Computed values

amorphous In-Ga-O with In:Ga = 1:2, O atom (bonded to 3 Ga; 2.79 Å from the defect) at an O vacancy (charge 0; the missing O was bonded to 3 Ga; nearest metals Ga at 1.5 Å, Ga at 1.6 Å, Ga at 2.6 Å, In at 3.1 Å and Ga at 3.4 Å) | LAK on r²SCAN geometries (remark: such values missed their lab check; a learned potential made the glass) | ¹⁷O quadrupolar coupling constant C_Q 5.70 MHz